## NbSiC2 (space group R3m)
PET-MAD-S 1.6 (machine-learned potential) results
ΔH_f: 0.0 eV atom⁻¹

## Al3AsSb2 (space group Imm2)
PET-MAD-S 1.6 (machine-learned potential) results
Voigt–Reuss–Hill shear modulus: 31.56 GPa
Young's modulus (Voigt–Reuss–Hill average): 79.58 GPa

## B2S2Te (space group I41md)
DFT (PBE) results
cell volume per atom: 17 Å^3/atom

## TaHfS2Se2 (space group P3m1)
DFT-LDA results
calculated band gap E_g: 0.0 eV